Q: What does RPBE give for the (221) surface of Cu5Au3 (Cmmm)?
A: The work function Φ is 4.72 eV.

Q: What does DFT (r2SCAN) give for the Ga2Nb3(1 1 0) surface (P4/mbm, tetragonal)?
A: The work function Φ is 4.31 eV.

Task: estimate the DFT (r2SCAN) result for the Cu2Zr2Si3(0 4 1) surface (Cmcm, orthorhombic).
Answer: work function Φ 3.82 eV

Q: What does DFT (r2SCAN) give for the (100) surface of BaOsGa3 (Pm-3m)?
A: The work function Φ is 2.66 eV.

Task: estimate the r2SCAN+rVV10 result for the Ga3MgLa(1 1 2) surface (I-4m2, tetragonal).
Answer: work function Φ 3.93 eV

Task: estimate the RPBE result for the (01-15) surface of Sn3Sb4 (R-3m).
Answer: work function Φ 4.10 eV

Task: estimate the DFT-PBEsol result for the (21-30) surface of Mo2Co3Si (P63/mmc) (no spin).
Answer: work function Φ 4.59 eV

Task: estimate the DFT (r2SCAN) result for the CsCl-type InLa(1 1 0) surface.
Answer: work function Φ 2.97 eV

Task: estimate the DFT (r2SCAN) result for the (010) surface of Mg3RhSn (Cmcm).
Answer: work function Φ 3.45 eV

Task: estimate the DFT (r2SCAN) result for the Lu6N5(0 2 1) surface (C2/m, monoclinic).
Answer: work function Φ 3.09 eV

Q: What does DFT (r2SCAN) give for the (001) surface of Ti5TaC3 (C2/m)?
A: The work function Φ is 4.40 eV.

Q: What does DFT (r2SCAN) give for the (110) surface of NbW2B4 (Immm)?
A: The work function Φ is 4.46 eV.

Task: estimate the DFT (r2SCAN) result for the (011) surface of Hf3MnN (Cmcm).
Answer: work function Φ 3.81 eV

Task: estimate the DFT (r2SCAN) result for the (211) surface of Ta4W5 (I4/mmm).
Answer: work function Φ 4.37 eV

Task: estimate the DFT (r2SCAN) result for the Zr5Ge4(1 0 0) surface (P21/c, monoclinic).
Answer: work function Φ 4.82 eV

Task: estimate the r2SCAN+rVV10 result for the GaSc3N2(10-10) surface (P63/mmc, hexagonal).
Answer: work function Φ 3.07 eV

Task: estimate the DFT-PBEsol result for the A15 SnMo3(1 0 0) surface.
Answer: work function Φ 4.33 eV

Q: What does DFT (r2SCAN) give for the Ni5Sc(11-22) surface (P6/mmm, hexagonal)?
A: The work function Φ is 4.25 eV.

Q: What does DFT (r2SCAN) give for the fcc Pr(1 1 1) surface?
A: The work function Φ is 3.16 eV.
When Pr (P63/mmc) is measured, the work function is 2.7 eV (mean of literature values).

Q: What does r2SCAN+D4 give for the ScGeSe3(0 1 0) surface (Cmc21, orthorhombic)?
A: The work function Φ is 5.74 eV.

Q: What does DFT (r2SCAN) give for the (10-10) surface of ScRuP (P-62m)?
A: The work function Φ is 3.56 eV.

Task: estimate the DFT (r2SCAN) result for the Cu2Ti(1 0 0) surface (Cmcm, orthorhombic).
Answer: work function Φ 4.80 eV

Q: What does r2SCAN+rVV10 give for the MgSb2(0 1 3) surface (Immm, orthorhombic)?
A: The work function Φ is 4.57 eV.

Q: What does DFT (r2SCAN) give for the Cu3Li(1 1 2) surface (I4/mmm, tetragonal)?
A: The work function Φ is 4.02 eV.

Task: estimate the DFT (r2SCAN) result for the PbZr3C(0 0 1) surface (Pnma, orthorhombic).
Answer: work function Φ 2.99 eV

Q: What does DFT (r2SCAN) give for the Ti4C3(3 1 1) surface (C2/m, monoclinic)?
A: The work function Φ is 3.49 eV.

Q: What does DFT (r2SCAN) give for the Ti5Sb3(10-10) surface (P63/mcm, hexagonal)?
A: The work function Φ is 4.30 eV.

Task: estimate the DFT (r2SCAN) result for the GaFe4Mn(1 1 -1) surface (P-1, triclinic).
Answer: work function Φ 4.15 eV

Q: What does DFT-PBEsol give for the Mo2VTi2(10-11) surface (R-3m, rhombohedral)?
A: The work function Φ is 3.68 eV.

Q: What does r2SCAN+rVV10 give for the Co3USi2(1 1 -1) surface (C2/m, monoclinic)?
A: The work function Φ is 3.67 eV.

Q: What does DFT-PBEsol give for the AlFe3Si2(1 1 1) surface (P4/mmm, tetragonal) (ISPIN = 1)?
A: The work function Φ is 4.80 eV.

Task: estimate the DFT (r2SCAN) result for the Pd5La3Si(1 2 1) surface (Imma, orthorhombic).
Answer: work function Φ 2.95 eV